Compound	Case	Theory	Remark	Effective phonon energy (charge +2, along the +2/+1 configuration coordinate) [meV]	Relaxation energy (charge +1, from the geometry of charge +2) [eV]	Huang Rhys factor (charge +1, from the geometry of charge +2)	Effective phonon energy (charge +1, along the +2/+1 configuration coordinate) [meV]	Emission width at 0 K (electron capture at charge +2) [eV]
monoclinic hafnium(IV) oxide	palladium substitutional on hafnium, spin state with total moment 2 μB for defect charge +2 and 1 μB for defect charge +1	HSE06	such values missed their lab check	23	0.93	29	25	0.44